Calculated properties

Li2Cr2Si4O11 (space group P-1) by r2SCAN+U → magnetic moment 0.0 μB per atom
Sr4GaBi (space group C2/c) by DFT-r2SCAN → states at the Fermi level 0.20 per eV per atom
orthorhombic In1 O4 Ta1 (space group #30) by r2SCAN + spin-orbit coupling → valence spin splitting 1 meV, conduction spin splitting 63 meV, conduction spin splitting coefficient α 0.30 eV Å
monoclinic As2 Pt3 (space group #15) by DFT-r2SCAN → colour CIELAB (L*) 79, colour CIELAB (a*) 1, colour CIELAB (b*) 1, colour CIELAB (C*) 2